At the DFT-HSE06 level, a (010)-oriented Zr<sub>6</sub>FeCo<sub>5</sub> surface (space group Cmmm, #65) (slab thickness = 20.0 Å) shows a magnetic moment of 0.41 μ_B/atom.
According to DFT-HSE06, SrCeI<sub>4</sub> (space group C2/c, #15) has a D(E) averaged from about 0.4 eV below to about 0.4 eV above E<sub>F</sub> of 0.099 states/eV per atom, a spin polarization near the Fermi level of 17.47 % and a max. atomic spin moment m<sub>s</sub> of 1.095 Bohr magnetons.
According to DFT-PBEsol, Pb<sub>3</sub>Sn<sub>2</sub>SeTe<sub>4</sub> (space group Imm2, #44) has an average volume per atom of 31.5 Å3/atom.
According to DFT-r2SCAN, Sr<sub>3</sub>Mg<sub>2</sub>As<sub>4</sub> (space group C2/m, #12) has an avg. distance from Sr to its 6 NNs of 3.254 Å.